Crystal	Space group	Case	Functional	Remark	Result	measured
AgYZn4	P6/mmm	-	MS2	-	E_form -0.27 eV/atom	-
t-HfO2	-	+4.5% strain applied along the [001] axis	rSCAN	-	calculated Eg 5.00 eV	unstrained HfO2 (monoclinic, P21/c): band gap 5.7 eV
AgCuHgSe4Si	I-4	-	PET-OMat-S (machine-learned potential)	-	minimum optical phonon frequency ω_min at the Γ point (imaginary modes negative) 27.86 cm-1	-
As2B4PSb	Pmm2	-	r2SCAN	-	calculated Eg 0.82 eV	-
CrRbS2	R3m	biaxially strained by +1% in the (10-10) plane	HSE06	-	net spin moment 0.75 Bohr magnetons per atom	-
AgLiSc2Te4	I-4	-	PET-OMAD-S (machine-learned potential)	-	modulus of rigidity (Hill average) 7.07 GPa; VRH Young's modulus 19.82 GPa; single-crystal elastic constant C11 40.60 GPa; single-crystal elastic constant C12 30.06 GPa; single-crystal elastic constant C13 30.48 GPa; single-crystal elastic constant C33 40.29 GPa	-
InGaSb2	P2/m	-	r2SCAN	-	near-Fermi-level density of states (DOS, window half-width ≈ 0.2 eV) 0.475 states/eV per atom; mean Fermi speed 8.755 10⁵ m/s	-
cubic AlN	F-43m	-0.75% strain applied along the [111] axis	r2SCAN	-	E(ε) − E(0) 0.902 meV/atom; uniaxial stress σ (positive in tension) -3.427 GPa	-
Rh2TaTi5	P-4m2	-	MACE-MPA-0 (machine-learned potential)	-	bulk modulus B0 147 GPa	-
CoFe3Ni2	C2/m	-	PBEsol+SOC	-	net spin moment 1.70 Bohr magnetons per atom	-
SSn5Te4	C2/m	-	AM05	doubtful: it includes the strain energy of another functional's geometry	E_form -0.27 eV/atom	-
Ge3O2Se4	P1	(010) in-plane biaxial strain of +2.4%, no out-of-plane cell relaxation	GW (G0W0@r2SCAN)	-	calculated Eg 2.52 eV	-
BPd2	Pnnm	uniaxially strained by +2% along [001], zero transverse strain	r2SCAN	-	minimum optical phonon frequency ω_min at the Γ point (imaginary modes negative) 87.90 cm-1	-
Ba4CaSb4Sc3	I-42m	-	r2SCAN	-	calculated Eg 0.00 eV	-
AgF6KZr	P312	-	HSE06	-	calculated Eg 5.43 eV	-
Ba2NiZn	R3m	-	PBEsol	-	Debye temperature (elastic) 123.9 K	-